Relaxed structures from a DFT study of these cases:
- an N dangling bond (backed by three Ga) with S in place of the N near the interface of Al2SiO5 on GaN(0001)
- an N dangling bond (backed by three Ga) near the interface of Al2SiO5 on GaN(0001)

They can include metastable forms and reference structures, such as a clean host or a free molecule. Learned potentials proposed many of the starting structures, and made any amorphous part.

A periodic cell (Al30Ga75H3N74O76SSi15, charge +2), relaxed in r2SCAN:
274
Lattice="11.4785 0 0 -0.4415 11.47 0 0.5053 -0.5656 23.5528" pbc="T T T"
N 7.233 8.61 0.031
N 0.967 10.116 0.036
N 0.42 1.674 0.066
N 2.672 4.005 0.1
N 8.086 5.577 0.085
N 10.271 7.849 0.059
N 9.388 10.869 0.072
Ga 8.487 0.73 0.489
Ga 5.503 1.543 0.477
Ga 3.633 7.514 0.516
Ga 5.853 9.842 0.546
Ga 10.662 3.026 0.648
Ga 7.595 3.767 0.552
Ga 4.496 4.512 0.565
Ga 1.395 5.33 0.631
Ga 9.877 6.019 0.61
Ga 6.699 6.837 0.609
Ga 2.793 10.457 0.571
Ga 2.147 2.275 0.699
Ga 0.563 8.327 0.655
Ga 8.93 9.086 0.71
Ga -0.333 11.38 0.713
N 8.479 0.696 2.478
N 5.409 1.459 2.454
N 7.603 3.752 2.522
N 4.508 4.504 2.545
N 3.617 7.561 2.522
N 5.849 9.888 2.518
N 2.76 10.616 2.527
N 2.284 2.201 2.61
N 10.689 2.99 2.599
N 1.422 5.305 2.587
N 9.828 6.048 2.574
N 6.721 6.818 2.575
N 0.561 8.337 2.591
N 8.946 9.105 2.633
N -0.343 11.383 2.634
Ga 6.724 0.192 3.158
Ga 3.65 0.93 3.155
Ga 8.912 2.474 3.175
Ga 5.839 3.24 3.157
Ga 2.75 4.008 3.193
Ga 11.14 4.774 3.221
Ga 8.049 5.536 3.181
Ga 4.95 6.291 3.167
Ga 1.885 7.068 3.233
Ga 10.274 7.823 3.232
Ga 7.158 8.6 3.197
Ga 4.088 9.341 3.164
Ga 1.004 10.12 3.23
Ga 9.353 10.902 3.221
Ga 0.521 1.703 3.253
N 6.721 0.19 5.12
N 3.633 0.936 5.125
N 8.923 2.472 5.131
N 5.833 3.238 5.115
N 8.048 5.535 5.142
N 4.947 6.296 5.127
N 4.073 9.356 5.128
N 0.537 1.702 5.195
N 2.743 3.996 5.15
N 11.143 4.767 5.166
N 1.87 7.069 5.179
N 10.269 7.837 5.18
N 7.157 8.601 5.152
N 0.991 10.127 5.178
N 9.365 10.897 5.168
Ga 11.574 -0.083 5.83
Ga 8.481 0.699 5.79
Ga 5.387 1.462 5.768
Ga 2.313 2.213 5.805
Ga 10.685 2.985 5.792
Ga 7.596 3.746 5.766
Ga 4.508 4.518 5.772
Ga 1.431 5.279 5.799
Ga 9.816 6.048 5.782
Ga 6.705 6.811 5.769
Ga 3.642 7.577 5.795
Ga 0.555 8.352 5.83
Ga 8.923 9.11 5.795
Ga 5.827 9.877 5.781
Ga 2.757 10.629 5.81
N 8.497 0.693 7.737
N 5.381 1.466 7.715
N 10.698 2.981 7.738
N 7.6 3.738 7.717
N 4.503 4.516 7.721
N 1.438 5.277 7.742
N 9.833 6.043 7.724
N 6.704 6.803 7.72
N 3.647 7.567 7.738
N 8.932 9.098 7.748
N 5.827 9.873 7.734
N 11.571 -0.093 7.791
N 2.309 2.206 7.772
N 0.57 8.361 7.783
N 2.751 10.619 7.774
Ga 6.718 0.201 8.342
Ga 8.053 5.536 8.315
Ga 3.644 0.924 8.412
Ga 0.528 1.7 8.397
Ga 8.938 2.478 8.378
Ga 5.823 3.249 8.364
Ga 2.755 4.005 8.398
Ga 11.156 4.761 8.367
Ga 4.945 6.281 8.408
Ga 1.893 7.056 8.396
Ga 10.275 7.828 8.37
Ga 7.155 8.587 8.361
Ga 4.072 9.33 8.427
Ga 9.353 10.876 8.422
Ga 0.997 10.142 8.477
N 8.074 5.551 10.236
N 6.711 0.229 10.263
N 8.948 2.494 10.333
N 5.812 3.269 10.306
N 11.169 4.757 10.311
N 1.897 7.053 10.322
N 10.308 7.813 10.312
N 7.149 8.571 10.303
N 3.639 0.914 10.377
N 0.504 1.694 10.355
N 2.742 4.007 10.362
N 4.94 6.261 10.36
N 4.071 9.299 10.376
N 9.312 10.862 10.395
N 0.983 10.173 10.485
Ga 5.401 1.469 10.941
Ga 2.287 2.207 10.892
Ga 7.595 3.797 10.859
Ga 9.83 6.037 10.869
Ga 6.717 6.781 10.902
Ga 5.838 9.889 10.899
Ga 8.438 0.718 10.966
Ga 10.698 3.007 10.987
Ga 1.433 5.301 10.975
Ga 0.586 8.326 10.954
Ga 8.908 9.036 10.995
Ga 11.489 -0.061 11.054
Ga 4.498 4.51 11.06
Ga 3.636 7.527 11.124
Ga 2.816 10.595 11.127
H 9.045 8.696 12.486
O 6.03 10.337 12.608
O 2.235 2.086 12.748
O 7.568 3.83 12.702
O 9.793 5.675 12.706
O 6.849 6.414 12.682
O 8.351 1.078 12.831
O 5.457 1.809 12.795
O 0.962 8.179 12.75
O 11.089 0.369 12.899
O 11.102 3.154 12.882
O 4.163 4.157 12.918
O 1.187 5.449 12.867
O 3.57 7.071 12.893
O 3.326 10.429 12.883
Al 7.114 2.257 13.412
Al 0.617 1.775 13.516
Al 11.138 4.827 13.501
Al 8.193 5.425 13.517
Al 3.867 2.232 13.608
Al 2.163 6.641 13.807
Al 9.511 0.178 13.886
O 8.144 10.077 14.015
Si 6.45 10.069 14.107
Si 0.555 8.816 14.182
Al 6.354 7.04 14.295
O 1.338 10.201 14.428
Si 2.877 10.787 14.381
Si 4.288 4.753 14.457
O 10.492 8.882 14.461
O 3.454 0.886 14.643
O 8.13 7.03 14.628
O 5.932 8.645 14.63
O 5.575 5.585 14.845
O 8.776 4.462 14.872
Al 8.845 8.62 14.874
O 7.118 2.397 15.081
O 4.096 3.24 15.139
O 2.96 5.505 15.105
O 1.159 7.536 15.078
O 6.482 -0.281 15.161
O 0.772 1.723 15.191
O 11.204 5.238 15.272
O 9.732 0.751 15.467
O 3.559 10.273 15.841
Si 9.771 4.75 16.036
Al 0.1 6.75 16.432
O 8.625 9.249 16.43
Al 1.069 0.833 16.583
Si 6.68 2.442 16.575
Al 5.614 -0.373 16.654
O 5.315 1.521 16.846
Al 3.638 2.397 16.757
O 10.113 3.37 16.874
O 9.695 6.115 16.948
O 0.761 10.584 16.865
Al 9.505 1.383 17.014
O 1.77 3.508 16.973
Al 2.777 5.04 16.971
O 6.605 3.899 17.212
O 2.696 0.98 17.303
O 1.463 6.18 17.421
O 11.152 8.154 17.38
Al 2.655 10.637 17.389
O 7.785 1.616 17.524
Al 0.243 3.248 17.729
O 3.894 6.612 17.686
O 6.708 6.8 17.726
O 4.008 3.885 17.753
Si 8.146 9.714 17.847
O 6.53 10.133 17.767
O 11.314 1.394 17.891
Si 0.384 9.427 17.957
O 9.359 -0.267 18.245
Al 8.432 6.742 18.219
O 2.02 9.06 18.185
O 4.208 10.805 18.215
Al 2.413 7.333 18.433
Si 5.318 6.905 18.514
Al 5.562 4.082 18.588
O 8.443 8.449 18.83
O 11.329 4.108 19.194
Al 5.435 10.064 19.218
O 11.229 10.186 19.196
Al 10.752 0.149 19.259
O 8.828 5.315 19.257
O 4.947 8.298 19.294
Al 7.561 1.723 19.378
O 9.177 2.547 19.447
O 5.391 5.586 19.544
O 6.245 2.843 19.642
Si 9.756 4.098 19.664
O 7.093 0.09 19.972
O 2.071 6.972 20.041
O 10.676 0.908 20.91
O 5.374 10 21.078
O 1.677 -0.401 21.285
O 7.677 1.992 21.349
O 1.426 2.563 21.316
O 10.11 3.83 21.299
O 2.287 4.737 21.304
O 9.374 7.271 21.297
O 6.347 7.487 21.337
O 8.055 9.849 21.334
O 4.662 2.969 21.396
Al 5.678 5.855 21.446
O 0.21 8.64 21.44
O 2.914 9.013 21.379
Al 9.443 2.152 21.533
Si 6.309 3.025 21.479
Al 0.453 4.237 21.538
O 6.84 4.552 21.488
O 0.289 6.037 21.471
Si 2.399 6.36 21.488
O 4.046 6.651 21.506
Al 4.61 8.413 21.485
Si 6.769 10.796 21.466
Al 7.927 8.131 21.667
Al 0.826 0.991 21.753
Al 3.04 3.244 21.795
Si 10.858 7.312 21.848
Si 1.498 9.578 21.8
H 8.542 5.017 22.616
H 9.898 10.229 22.605
S 4.074 0.393 23.05
N 7.226 -0.347 23.251
N 9.46 1.947 23.437
N 6.354 2.749 23.408
N 2.308 6.534 23.373
N 11.685 4.18 23.51
N 5.485 5.703 23.52
N 4.647 8.702 23.481

A periodic cell (Al30Ga75H3N74O76SSi15), relaxed in r2SCAN:
274
Lattice="11.4785 0 0 -0.4415 11.47 0 0.5053 -0.5656 23.5528" pbc="T T T"
N 7.232 8.602 0.043
N 0.967 10.11 0.04
N 0.423 1.667 0.071
N 2.675 4.003 0.11
N 8.088 5.567 0.09
N 10.269 7.842 0.065
N 9.39 10.861 0.079
Ga 8.486 0.719 0.503
Ga 5.505 1.538 0.484
Ga 3.644 7.503 0.532
Ga 7.596 3.759 0.564
Ga 4.506 4.51 0.574
Ga 1.401 5.325 0.642
Ga 9.876 6.011 0.622
Ga 6.695 6.823 0.623
Ga 5.851 9.829 0.564
Ga 2.796 10.452 0.58
Ga 2.151 2.272 0.709
Ga 10.666 3.015 0.664
Ga 0.564 8.319 0.661
Ga 8.929 9.076 0.724
Ga -0.332 11.374 0.723
N 8.479 0.688 2.486
N 5.41 1.453 2.458
N 7.604 3.744 2.528
N 3.617 7.556 2.532
N 5.848 9.881 2.529
N 2.759 10.613 2.534
N 2.285 2.197 2.617
N 10.69 2.983 2.609
N 4.511 4.497 2.552
N 1.423 5.3 2.594
N 9.827 6.042 2.581
N 6.721 6.81 2.584
N 0.56 8.332 2.595
N 8.946 9.099 2.642
N -0.344 11.378 2.641
Ga 6.721 0.186 3.167
Ga 3.65 0.926 3.163
Ga 8.911 2.468 3.185
Ga 5.836 3.236 3.166
Ga 2.753 4.006 3.199
Ga 11.141 4.771 3.229
Ga 8.047 5.531 3.19
Ga 4.947 6.286 3.175
Ga 1.885 7.065 3.24
Ga 10.273 7.817 3.24
Ga 7.156 8.592 3.208
Ga 4.084 9.335 3.174
Ga 1.003 10.114 3.237
Ga 9.352 10.894 3.231
Ga 0.522 1.698 3.262
N 6.722 0.183 5.129
N 3.635 0.93 5.133
N 8.925 2.463 5.14
N 5.835 3.231 5.124
N 8.049 5.527 5.148
N 4.948 6.29 5.134
N 4.073 9.351 5.138
N 0.539 1.694 5.204
N 2.744 3.99 5.157
N 11.145 4.76 5.172
N 1.871 7.064 5.185
N 10.27 7.831 5.186
N 7.158 8.594 5.16
N 0.992 10.122 5.184
N 9.366 10.89 5.176
Ga 11.575 -0.092 5.836
Ga 8.484 0.689 5.798
Ga 5.392 1.454 5.774
Ga 2.317 2.207 5.808
Ga 10.688 2.978 5.796
Ga 7.599 3.738 5.771
Ga 4.512 4.511 5.774
Ga 1.434 5.272 5.801
Ga 9.819 6.038 5.786
Ga 6.709 6.801 5.773
Ga 3.646 7.569 5.799
Ga 0.558 8.343 5.833
Ga 8.925 9.099 5.801
Ga 5.83 9.867 5.788
Ga 2.76 10.622 5.815
N 8.497 0.687 7.747
N 5.381 1.461 7.723
N 10.697 2.976 7.745
N 7.601 3.733 7.724
N 4.503 4.512 7.727
N 1.437 5.274 7.748
N 9.832 6.039 7.727
N 6.704 6.798 7.723
N 3.646 7.564 7.745
N 5.826 9.87 7.742
N 11.567 -0.098 7.8
N 2.307 2.202 7.779
N 0.569 8.358 7.786
N 8.93 9.094 7.754
N 2.749 10.616 7.782
Ga 6.715 0.196 8.346
Ga 8.051 5.535 8.314
Ga 3.642 0.921 8.412
Ga 0.525 1.695 8.397
Ga 8.935 2.473 8.379
Ga 5.821 3.247 8.364
Ga 2.754 4.003 8.395
Ga 11.153 4.76 8.364
Ga 4.944 6.281 8.405
Ga 1.891 7.058 8.395
Ga 10.274 7.825 8.37
Ga 7.153 8.581 8.366
Ga 4.071 9.328 8.429
Ga 9.348 10.867 8.431
Ga 0.993 10.138 8.476
N 8.073 5.548 10.24
N 6.71 0.226 10.27
N 8.947 2.489 10.34
N 5.813 3.264 10.31
N 11.168 4.754 10.315
N 1.897 7.054 10.328
N 10.306 7.813 10.307
N 7.142 8.569 10.306
N 3.638 0.913 10.383
N 0.503 1.69 10.362
N 2.742 4.003 10.365
N 4.937 6.259 10.364
N 4.07 9.299 10.382
N 9.308 10.856 10.411
N 0.98 10.169 10.493
Ga 5.403 1.465 10.94
Ga 2.288 2.203 10.89
Ga 7.596 3.794 10.855
Ga 9.83 6.04 10.859
Ga 6.716 6.779 10.895
Ga 5.843 9.884 10.903
Ga 8.437 0.713 10.97
Ga 10.698 3.004 10.981
Ga 4.5 4.507 11.05
Ga 1.434 5.3 10.964
Ga 0.582 8.321 10.95
Ga 8.908 9.017 11.014
Ga 11.485 -0.066 11.055
Ga 3.64 7.524 11.119
Ga 2.816 10.59 11.121
H 9.014 8.652 12.492
O 6.014 10.352 12.611
O 7.567 3.833 12.703
O 9.792 5.675 12.706
O 6.839 6.41 12.682
O 8.347 1.088 12.839
O 5.453 1.816 12.799
O 2.234 2.089 12.752
O 0.957 8.179 12.76
O 11.084 0.372 12.909
O 11.101 3.156 12.887
O 4.161 4.163 12.919
O 1.189 5.453 12.866
O 3.569 7.08 12.898
O 3.31 10.434 12.887
Al 7.108 2.264 13.413
Al 0.615 1.776 13.518
Al 11.141 4.832 13.489
Al 8.188 5.431 13.509
Al 3.866 2.239 13.608
Al 2.155 6.656 13.798
Al 9.503 0.186 13.895
O 8.138 10.095 14.019
Si 6.45 10.083 14.101
Si 0.55 8.822 14.188
Al 6.351 7.047 14.288
O 1.333 10.209 14.438
Si 2.874 10.794 14.382
Si 4.281 4.763 14.453
O 10.492 8.892 14.481
O 3.461 0.892 14.65
O 8.127 7.04 14.623
O 5.936 8.654 14.627
O 8.75 4.476 14.879
O 5.564 5.599 14.85
Al 8.835 8.638 14.86
O 7.094 2.408 15.083
O 4.088 3.251 15.14
O 2.953 5.514 15.104
O 1.154 7.541 15.086
O 6.473 -0.278 15.166
O 0.786 1.72 15.191
O 11.196 5.24 15.264
O 9.723 0.759 15.476
O 3.551 10.273 15.845
Si 9.763 4.752 16.028
Al 0.095 6.749 16.436
O 8.626 9.249 16.428
Al 1.054 0.811 16.572
Si 6.66 2.439 16.579
Al 5.609 -0.371 16.657
O 5.294 1.52 16.846
Al 3.61 2.399 16.752
O 10.11 3.363 16.849
O 9.696 6.113 16.948
O 0.756 10.566 16.87
Al 9.488 1.384 17.02
O 1.778 3.507 16.954
Al 2.783 5.045 16.971
O 6.59 3.892 17.225
O 2.679 0.971 17.304
O 1.462 6.177 17.42
O 11.151 8.141 17.403
Al 2.651 10.632 17.394
O 7.762 1.601 17.521
Al 0.244 3.236 17.695
O 3.889 6.598 17.694
O 6.71 6.785 17.734
O 3.998 3.876 17.763
Si 8.145 9.707 17.844
O 6.529 10.13 17.772
O 11.313 1.387 17.881
Si 0.381 9.418 17.971
Al 8.434 6.733 18.229
O 2.018 9.053 18.197
O 4.205 10.802 18.22
O 9.354 -0.27 18.251
Al 2.409 7.322 18.45
Si 5.319 6.889 18.524
Al 5.55 4.068 18.607
O 8.443 8.443 18.827
O 11.329 4.098 19.152
Al 5.433 10.051 19.221
O 11.224 10.189 19.201
Al 10.747 0.155 19.26
O 8.842 5.303 19.255
O 4.946 8.293 19.276
Al 7.563 1.718 19.386
O 9.185 2.534 19.399
O 6.237 2.822 19.647
Si 9.769 4.077 19.646
O 5.386 5.576 19.553
O 7.092 0.086 19.983
O 2.053 6.955 20.051
O 10.681 0.906 20.913
O 5.372 9.99 21.078
O 1.671 -0.413 21.287
O 7.699 2.003 21.337
O 1.435 2.558 21.325
O 10.126 3.796 21.279
O 2.28 4.738 21.32
O 9.364 7.281 21.3
O 6.343 7.485 21.341
O 8.052 9.84 21.335
O 4.669 3.008 21.399
O 0.212 8.624 21.444
O 2.914 9.009 21.378
Si 6.323 3.034 21.492
O 6.863 4.553 21.477
Al 5.686 5.847 21.491
O 0.242 6.011 21.465
Si 2.42 6.36 21.495
O 4.053 6.652 21.5
Al 4.611 8.411 21.518
Si 6.766 10.786 21.475
Al 9.454 2.138 21.561
Al 0.453 4.233 21.575
Al 7.917 8.125 21.692
Al 0.834 0.985 21.764
Al 3.045 3.248 21.813
Si 1.497 9.566 21.81
Si 10.848 7.3 21.856
H 8.536 5.007 22.622
H 9.901 10.217 22.613
S 4.074 0.391 23.055
N 7.226 -0.353 23.254
N 6.359 2.739 23.404
N 2.308 6.532 23.371
N 9.464 1.937 23.451
N 11.685 4.172 23.524
N 5.484 5.696 23.516
N 4.645 8.697 23.491

A periodic cell (Al30Ga75H3N74O76SSi15), relaxed in HSE06:
274
Lattice="11.4785 0 0 -0.4415 11.47 0 0.5053 -0.5656 23.5528" pbc="T T T"
N 0.42 1.673 0.077
N 2.673 4.009 0.121
N 8.084 5.571 0.097
N 10.266 7.848 0.077
N 7.229 8.603 0.057
N 0.963 10.117 0.052
N 9.385 10.866 0.085
Ga 8.484 0.726 0.499
Ga 5.502 1.542 0.483
Ga 3.64 7.511 0.533
Ga 7.595 3.762 0.561
Ga 4.505 4.514 0.578
Ga 1.401 5.334 0.647
Ga 9.87 6.019 0.63
Ga 6.689 6.825 0.63
Ga 5.849 9.835 0.567
Ga 2.792 10.459 0.587
Ga 2.146 2.28 0.714
Ga 10.661 3.02 0.663
Ga 0.561 8.326 0.668
Ga 8.926 9.083 0.73
Ga -0.338 11.382 0.727
N 8.475 0.695 2.484
N 5.407 1.458 2.458
N 7.601 3.749 2.527
N 3.614 7.563 2.534
N 5.845 9.888 2.531
N 2.756 10.619 2.538
N 2.282 2.203 2.62
N 10.686 2.989 2.608
N 4.509 4.502 2.555
N 1.42 5.307 2.598
N 9.823 6.048 2.587
N 6.718 6.815 2.589
N 0.557 8.338 2.6
N 8.942 9.106 2.646
N -0.348 11.385 2.643
Ga 6.718 0.192 3.167
Ga 3.647 0.933 3.163
Ga 8.908 2.474 3.184
Ga 5.834 3.241 3.165
Ga 2.75 4.012 3.2
Ga 11.139 4.776 3.228
Ga 8.043 5.535 3.191
Ga 4.943 6.292 3.175
Ga 1.882 7.072 3.242
Ga 10.269 7.824 3.243
Ga 7.152 8.597 3.209
Ga 4.081 9.341 3.174
Ga 1 10.121 3.238
Ga 9.348 10.902 3.231
Ga 0.518 1.705 3.262
N 6.719 0.189 5.127
N 3.633 0.937 5.132
N 8.922 2.469 5.138
N 5.832 3.236 5.122
N 8.045 5.532 5.148
N 4.944 6.296 5.134
N 4.07 9.357 5.137
N 0.536 1.701 5.202
N 2.742 3.996 5.156
N 11.141 4.766 5.17
N 1.868 7.07 5.185
N 10.266 7.837 5.186
N 7.154 8.6 5.16
N 0.989 10.129 5.183
N 9.363 10.897 5.175
Ga 11.572 -0.085 5.832
Ga 8.48 0.696 5.795
Ga 5.389 1.46 5.771
Ga 2.314 2.213 5.804
Ga 10.685 2.984 5.792
Ga 7.596 3.743 5.768
Ga 4.51 4.516 5.772
Ga 1.431 5.278 5.797
Ga 9.815 6.044 5.782
Ga 6.705 6.807 5.769
Ga 3.643 7.575 5.797
Ga 0.555 8.35 5.829
Ga 8.921 9.106 5.798
Ga 5.827 9.874 5.786
Ga 2.757 10.628 5.812
N 8.492 0.694 7.743
N 5.379 1.467 7.72
N 10.694 2.982 7.74
N 7.598 3.739 7.72
N 4.501 4.517 7.723
N 1.434 5.28 7.743
N 9.828 6.044 7.722
N 6.701 6.804 7.719
N 3.644 7.571 7.741
N 8.926 9.101 7.75
N 5.822 9.876 7.739
N 11.564 -0.09 7.794
N 2.305 2.208 7.774
N 0.566 8.365 7.78
N 2.746 10.623 7.777
Ga 6.712 0.202 8.343
Ga 8.048 5.54 8.306
Ga 3.639 0.928 8.406
Ga 0.523 1.703 8.389
Ga 8.933 2.48 8.374
Ga 5.819 3.253 8.359
Ga 2.751 4.009 8.388
Ga 11.15 4.766 8.356
Ga 4.942 6.287 8.399
Ga 1.887 7.064 8.386
Ga 10.271 7.831 8.361
Ga 7.15 8.587 8.359
Ga 4.067 9.335 8.424
Ga 9.346 10.875 8.423
Ga 0.989 10.145 8.468
N 8.07 5.551 10.231
N 6.707 0.233 10.267
N 8.947 2.497 10.333
N 5.812 3.27 10.306
N 11.165 4.76 10.305
N 1.892 7.06 10.316
N 10.304 7.818 10.296
N 7.137 8.574 10.298
N 3.637 0.922 10.375
N 0.503 1.698 10.353
N 2.738 4.01 10.356
N 4.936 6.263 10.357
N 4.067 9.305 10.376
N 9.305 10.866 10.4
N 0.975 10.178 10.481
Ga 9.828 6.045 10.847
Ga 5.401 1.473 10.936
Ga 2.286 2.21 10.883
Ga 7.595 3.799 10.851
Ga 6.716 6.782 10.885
Ga 0.578 8.328 10.938
Ga 5.84 9.89 10.898
Ga 11.482 -0.056 11.042
Ga 8.435 0.722 10.96
Ga 10.699 3.011 10.972
Ga 4.496 4.511 11.04
Ga 1.43 5.306 10.953
Ga 8.906 9.025 10.995
Ga 3.633 7.526 11.105
Ga 2.811 10.599 11.108
H 9.022 8.667 12.48
O 6.005 10.348 12.61
O 2.233 2.094 12.744
O 7.568 3.834 12.699
O 9.792 5.674 12.69
O 6.85 6.412 12.67
O 0.95 8.189 12.746
O 8.341 1.094 12.829
O 5.453 1.827 12.795
O 11.08 0.385 12.895
O 11.107 3.163 12.876
O 4.157 4.165 12.912
O 1.181 5.458 12.853
O 3.556 7.079 12.88
O 3.292 10.463 12.876
Al 7.108 2.27 13.415
Al 0.614 1.782 13.51
Al 11.137 4.837 13.48
Al 8.195 5.434 13.498
Al 3.863 2.244 13.601
Al 2.154 6.649 13.786
Al 9.5 0.195 13.883
O 8.142 10.1 14
Si 6.457 10.081 14.093
Si 0.551 8.818 14.178
Al 6.361 7.046 14.273
Si 4.281 4.766 14.441
O 1.338 10.197 14.441
Si 2.867 10.805 14.375
O 10.496 8.885 14.473
O 3.452 0.903 14.647
O 8.133 7.042 14.609
O 5.952 8.65 14.614
O 5.562 5.605 14.828
Al 8.836 8.641 14.844
O 8.764 4.485 14.867
O 7.106 2.406 15.087
O 4.096 3.255 15.131
O 2.957 5.512 15.095
O 1.155 7.534 15.066
O 6.485 -0.29 15.168
O 0.781 1.712 15.181
O 11.2 5.247 15.254
O 9.716 0.764 15.461
O 3.557 10.287 15.831
Si 9.772 4.759 16.019
Al 0.106 6.754 16.425
O 8.614 9.254 16.408
Al 5.615 -0.373 16.649
Al 1.076 0.828 16.569
Si 6.673 2.436 16.584
Al 3.632 2.398 16.738
O 5.31 1.515 16.84
O 10.112 3.372 16.839
O 1.775 3.507 16.945
O 9.705 6.116 16.942
O 0.782 10.583 16.873
Al 9.493 1.364 17.012
Al 2.783 5.038 16.963
O 6.585 3.882 17.233
O 2.698 0.981 17.3
O 1.471 6.182 17.41
O 11.171 8.155 17.38
Al 2.662 10.637 17.381
O 7.778 1.612 17.534
Al 0.239 3.24 17.678
O 3.894 6.591 17.698
O 3.997 3.871 17.754
O 6.715 6.77 17.755
Si 8.154 9.704 17.831
O 6.542 10.133 17.78
O 11.314 1.389 17.868
Si 0.401 9.425 17.96
O 9.371 -0.276 18.235
Al 8.443 6.728 18.225
O 2.031 9.051 18.184
O 4.217 10.793 18.206
Al 2.417 7.319 18.447
Si 5.321 6.88 18.532
Al 5.543 4.064 18.61
O 8.462 8.439 18.803
O 11.334 4.095 19.135
Al 5.437 10.039 19.215
O 11.242 10.197 19.187
Al 10.758 0.156 19.25
O 8.863 5.308 19.254
O 4.952 8.287 19.271
Al 7.563 1.73 19.401
O 9.188 2.541 19.429
Si 9.787 4.083 19.645
O 5.374 5.57 19.56
O 6.231 2.826 19.657
O 7.105 0.094 19.998
O 2.058 6.957 20.048
O 10.692 0.912 20.902
O 5.367 9.991 21.069
O 1.671 -0.409 21.303
O 7.696 2.021 21.345
O 1.439 2.569 21.344
O 10.149 3.81 21.276
O 2.279 4.746 21.336
O 9.368 7.287 21.318
O 8.04 9.827 21.344
O 4.667 3.012 21.41
O 6.335 7.487 21.356
O 2.905 9.005 21.397
Al 9.458 2.152 21.543
Si 6.318 3.043 21.5
O 6.85 4.563 21.488
Al 5.671 5.852 21.503
O 0.267 6.031 21.486
Si 2.404 6.372 21.501
O 4.043 6.66 21.511
Al 4.605 8.416 21.533
O 0.209 8.635 21.461
Si 6.763 10.78 21.477
Al 0.461 4.244 21.603
Al 7.912 8.118 21.71
Al 0.836 0.994 21.769
Al 3.046 3.258 21.826
Si 1.495 9.573 21.826
Si 10.851 7.31 21.872
H 8.529 5.014 22.631
H 9.897 10.219 22.621
S 4.067 0.398 23.062
N 7.222 -0.35 23.253
N 9.464 1.943 23.441
N 6.356 2.744 23.409
N 2.305 6.541 23.381
N 11.682 4.182 23.539
N 5.478 5.702 23.527
N 4.642 8.707 23.501
